Calculations on the gas-phase reaction cyclo[CH(CH3)CH2CH2CH2CH2] → cyclo[CH2CH2CH2CH2CH] + CH3 with ωB97M-V//PBE0-D3(BJ) yield an enthalpy change for the reaction at 298 K of 360.3 kJ/mol.
With PBE0-D3(BJ)//ωB97X-D3(BJ), we obtain for the gas-phase protolysis MoOCl3 + CH3OH → MoO(CH3O)Cl2 + HCl (remark: the same calculation in ωB97M-V missed its lab check on transition metals' reaction enthalpies) a molar reaction enthalpy ΔrH at T = 298 K of 1.0 kJ/mol.
Calculations on the gas-phase insertion reaction of SiF₂ with TaBr₅ giving Ta(SiBrF₂)Br₄ with ωB97M-V//ωB97X-D3(BJ) (remark: this method missed its lab check on transition metals' reaction enthalpies) yield a molar reaction enthalpy ΔrH at T = 298 K of -104.9 kJ/mol, a ΔrG(100 °C, 1 bar) of -40.5 kJ/mol, a ΔrG(200 °C, 1 bar) of -22.6 kJ/mol, a ΔrG(300 °C, 1 bar) of -4.7 kJ/mol and a ΔrG(400 °C, 1 bar) of 13.0 kJ/mol.
With PW6B95-D3(BJ)//ωB97X-D3(BJ), we obtain for SiCl₄ + SiH₄ → SiH₃SiCl₃ + HCl (silylation, gas phase) (remark: not checked against measurements) a molar reaction enthalpy ΔrH at T = 298 K of 83.6 kJ/mol.